Calculated properties

harmonic transition-state theory on optB88-vdW//rev-vdW-DF2 run on surface reaction CH3NC(CH3)NCH(ads) + O(ads) → CH3NC(CH3)NC(ads) + OH(ads) on Ru(0001) (remark: the same calculation in rev-vdW-DF2 missed its lab check on barriers) finished: log10 of the site-normalized forward rate constant in s⁻¹ at unit coverages, 200 °C = -4.3, log10 of the site-normalized forward rate constant in s⁻¹ at unit coverages, 300 °C = -1.2, log10 of the site-normalized forward rate constant in s⁻¹ at unit coverages, 400 °C = 1.0, log10 of the backward rate constant in site⁻¹ s⁻¹ at 300 °C and unit coverages = 4.0
harmonic transition-state theory on RPBE//rev-vdW-DF2 run on SiH2OH(ads) → SiHOH(ads) + H(ads) on the Mo(111) surface finished: log10(k1/s⁻¹), forward step, T = 200 °C = 10.8, log10(k1/s⁻¹), forward step, T = 300 °C = 11.2, log10(k1/s⁻¹), forward step, T = 400 °C = 11.5, log10 of the backward rate constant in site⁻¹ s⁻¹ at 300 °C and unit coverages = 8.9